Calculated properties

Formula	System	Theory	Remark	Result
ZrF4(100) in the β phase	reaction Zr(PMe3)2* + 4 F* → Zr vacancy + ZrF4(PMe3)2(g) at a top Zr atom (originally bonded to 6 F), 1.54 nm² supercell	RPBE//r2SCAN+rVV10	not checked against measurements; a state may be metastable	desorption energy of the volatile etch product -0.55 eV
SiCl2 on a NiSi(010) surface terminated by both Ni and Si atoms (indexed with b < a < c)	-	r2SCAN+rVV10//rev-vdW-DF2	the same calculation in rev-vdW-DF2 missed its lab check	energy of adsorption (negative = exothermic) -3.19 eV; energy of formation from HCl(g), SiH4(g) and H2(g) -3.10 eV
amorphous phase of InGaZnO4 (3 K/ps quench)	pristine, quenched model 2	HSE06 ΔSCF on r2SCAN geometries	such values missed their lab check; a learned potential made the glass	change in the average core-level separation E_b(O 1s) − E_b(In 3d) compared with the In2O3 crystal 0.14 eV; Δ(ΔBE) vs. crystalline β-Ga2O3 (mean O 1s BE minus mean Ga 2p BE) -0.28 eV; change in the average core-level separation E_b(O 1s) − E_b(Zn 2p) compared with the ZnO crystal -0.39 eV
polar orthorhombic (Pca21) Hf0.5Zr0.5O2 with Co on 3.12% of the cation sites and compensating vacancies on 1.56% of the O sites	unstressed, disorder represented by a single Zr16Hf15CoO63 quasirandom cell	DFT (PBEsol)	-	mean strain-clamped static permittivity, electronic plus ionic 24.3; clamped static relative permittivity along a (long axis) 21.3; ε_b at fixed strain (static) 26.2; static dielectric constant along the polar c axis at fixed strain 25.4